Simulation summary

Task: estimate the r2SCAN+rVV10 result for TiF$_{4}$ on the bare rhodium (111) surface (coverage 1.01 per nm², intact).
Answer: shortest Ti_ads–Rh_surf bond distance 2.40 angstrom, shortest F_ads–Rh_surf bond distance 2.18 angstrom and largest Ti-F bond length change, adsorbed minus free molecule 0.171 angstrom